{"formula": "C15H11NO3", "sg": "P-1", "xc": "r2SCAN+rVV10", "electron effective mass at 11° from c* [m_e]": 2.5, "effective mass of electrons at an angle of 14° to [110] [m_e]": 13, "effective mass of electrons at an angle of 14° to [1−10] [m_e]": 36}
{"formula": "C12H13NO5", "sg": "P-1", "xc": "r2SCAN+rVV10", "m_e* at 13° from a [m_e]": 2.1, "effective mass of electrons at an angle of 16° to [01−1] [m_e]": 9.0}